B3LYP-D4/C-PCM gives the first transition state in the aqueous cleavage of the Ti-O bond of TiF3-OSi(OH)3 (a cluster model of a silicate of Ti) by HF2⁻ (3 further explicit waters, etchant at 1 mol/L, a path on which the metal first binds the new group; at this point: Ti-F forms and H transfer) a Ti–O distance to the leaving group of 1.812 Å, an imaginary frequency (absolute value) of 92 cm-1, a Ti···F distance for the bond being formed of 2.882 Å and an angle θ between the incipient bond and the bond to the leaving group (LG) of 74 deg. ωB97X-D3(BJ) predicts that the protolytic ligand exchange Ti(CH3CH(CH3)O)4 + HCOOH → Ti(CH3CH(CH3)O)3(HCOO) + CH3CH(CH3)OH in the gas phase has a Ti-O distance (new bond, first product) of 1.99 Å, a first-product Mayer bond order for the newly created Ti–O bond of 0.88, a partial atomic charge (Hirshfeld) on Ti in product 1 of 0.61 e, a r(H–O) for the bond formed in the second product of 0.96 Å and a Mayer bond index for the H-O bond formed in the second product of 0.98. B3LYP-D4/C-PCM predicts that the Ti(OH)3-OTi(OH)3 cluster model of TiO2 in the second intermediate state of titanium–oxygen bond scission by HF2⁻ in water (6 further explicit waters, etchant at 1 mol/L, a path on which the metal first binds the new group; at this point: with the bond whole and a new group other than water on the metal) has a Ti–O distance to the leaving group of 1.943 Å. B3LYP-D4/C-PCM predicts that the first transition state (TS1) for HF2⁻ attack on Ti(OH)F2-OTi(OH)3 (a cluster representing TiO2) leading to Ti–O bond rupture in water (3 further explicit waters, etchant at 1 mol/L, a path on which the metal first binds the new group; at this point: Ti-F forms and H transfer) has a Ti–O distance to the leaving group of 1.769 Å, an imaginary frequency (absolute value) of 59 cm-1, a Ti···F distance for the bond being formed of 2.999 Å and an angle θ between the incipient bond and the bond to the leaving group (LG) of 72 deg.